DFT results

r2SCAN meta-GGA run on PbSi3Ge4 (R3m) (remark: without LO-TO splitting) finished: highest-frequency Γ mode without LO–TO splitting = 393 1/cm
DFT (PBEsol) run on CsKPdGe2 (P-6m2), +2% biaxial strain in the (10-10) plane (remark: without LO-TO splitting) finished: highest-frequency Γ mode without LO–TO splitting = 360 1/cm
DFT (PBEsol) run on MgZn5Te6 (P3m1), -1.6% biaxial strain in the (10-10) plane (remark: without LO-TO splitting) finished: highest-frequency Γ mode without LO–TO splitting = 296 1/cm
DFT (PBEsol) run on CdCN2 (R-3m) (remark: without LO-TO splitting) finished: highest-frequency Γ mode without LO–TO splitting = 2042 1/cm